CoMgO3 [R-3, No. 148], (0001) facet, film thickness 13.5 Å / HSE03 / valence band maximum below the vacuum level: 8.84 eV
GaHgTeI, neutral gallium-on-tellurium antisite defect (GaTe) in a sheet, 36-atom supercell / HSE03 (remark: doubtful) / valence band maximum below the vacuum level: 5.04 eV